compound & space group & case & method & surface energy [J/m^2] \\
\hline
K2PtTe2 & Immm & (001) surface, ending in K over PtTe2 & r²SCAN+rVV10 & 0.5 \\
hexagonal La$_{5}$Sn$_{3}$ & P6$_{3}$/mcm & (10$\bar{1}$0) face, Sn-terminated, with La beneath & r2SCAN meta-GGA & 0.9 \\
triclinic Bi$_{2}$AlSe$_{2}$BrCl$_{4}$ & P$\bar{1}$ & (101) face, terminated by a half-occupied layer of Br, with Cl beneath & r²SCAN+rVV10 & 0.2 \\
hexagonal SrAg$_{2}$Al$_{3}$ & P6/mmm & (10$\bar{1}$1) face, terminated by a half-occupied layer of Al, with Ag beneath & r2SCAN meta-GGA & 1.2 \\
NbV2S & Cmcm & (010) surface, ending in S over 2 V & r2SCAN meta-GGA & 2.0 \\
tetragonal GaTi$_{8}$N$_{4}$ & I4/m & (110) face, terminated by a half-occupied layer of Ga, with Ti beneath & r2SCAN meta-GGA & 2.1 \\
Ca4Ir & I41/amd & (101) surface, ending in Ca over Ca and 2 Ca & r2SCAN meta-GGA & 0.4 \\
Ba3Ta5O15 & P4/mbm & (100) surface, ending in TaO (out of TaO2) over O (out of TaO2), Ba, O, O, TaO, O, O, BaTaO, O, O, TaO, O, O, Ba and TaO2 & r2SCAN meta-GGA & 1.5 \\
Ba3MgNb2O9 & P-3m1 & (01-12) surface, ending in half a plane of O over BaNbO & r2SCAN meta-GGA & 0.9 \\
tetragonal BaNiSn$_{3}$ & I4mm & (100) face, BaNiSn$_{3}$-terminated, with BaNiSn$_{3}$ beneath & r2SCAN meta-GGA & 0.6 \\
orthorhombic Mo$_{2}$B$_{3}$ & Cmcm & (131) face, B-terminated, with MoB, B and Mo beneath & r2SCAN meta-GGA & 1.7 \\
tetragonal CoPd$_{3}$ & P4/mmm & (100) face, terminated by a half-occupied layer of Pd, with CoPd beneath & r2SCAN meta-GGA & 1.8 \\
orthorhombic MgAlSi & Pnma & (001) face, Mg-terminated, with Si beneath & r2SCAN meta-GGA & 0.7 \\
monoclinic TlNdP$_{2}$S$_{7}$ & P2$_{1}$/c & (010) face, S-terminated, with TlS beneath & r²SCAN+rVV10 & 0.5 \\
monoclinic Ca$_{2}$GaNbO$_{6}$ & C2/m & (111) face, terminated by a half-occupied layer of O, with a half-occupied layer of O and O beneath & r2SCAN meta-GGA & 1.3 \\
orthorhombic YPtAl & Pnma & (001) face, Y-terminated, with Pt beneath & r2SCAN meta-GGA & 1.6 \\